orthorhombic Ba₃AlP₃ [Cmce], temperature: 600, bands: hse06, carriers: holes, doping: 19 | AMSET without the carriers' screening of phonons (r2SCAN's bands fitted to HSE06's, with spin-orbit coupling) | Seebeck coefficient with 10¹⁹ holes per cm³ at 600 K by AMSET 456 μV/K | peak power factor with holes at 600 K by AMSET 4.0 μW/(cm K²) | peak power factor with holes at 600 K by AMSET along the best axis 6.4 μW/(cm K²) | ratio of the best axis's peak power factor with holes at 600 K by AMSET to the worst axis's at that doping 11.1 | peak figure of merit with holes at 600 K for an assumed lattice 0.22
Ca3Fe3SbSi2O14 [P321], (10-10) surface | r2SCAN+U+rVV10 | ionization energy 6.66 eV